DFT results

Within diffusion Monte Carlo on cohesion (with LDA's fixed nodes), ScAlCO [P63mc] is found to have a diffusion Monte Carlo cohesive energy of 6.36 eV per atom.
Y2CuHfO6 [P21/m] was studied in r2SCAN, where its density ρ equals 7.11 g cm⁻³, its E_hull (compound itself excluded from the hull) equals 73 meV/atom and its cohesive energy E_c equals 6.74 eV per atom.